| Formula | Space group | Case | Theory | Remark | Result | observed |
|---|---|---|---|---|---|---|
| rhombohedral InC3O6H3 | R3m | - | DFT-r2SCAN | doubtful | hole mass (harmonic mean over directions) 1.617 m_e | - |
| monoclinic ordered Ga0.5Al0.5P0.75Sb0.25 | C2 | at 6 GPa | DFT-PBEsol | - | volume 20.7 Å³/atom | - |
| 2H-molybdenum ditelluride | - | +0.75% strain applied along the [1-100] axis | HSE12s | - | calculated band gap 1.00 eV | MoTe2 (P63/mmc): band gap = 1.04 eV (unstrained, layered flake in photodetector) |
| tetragonal tantalum monoxide | P4/nmm | - | LDA (VWN) | - | density of states within about 0.2 eV of the Fermi level 0.601 states/eV per atom; mean Fermi velocity 4.274 10⁵ m/s | - |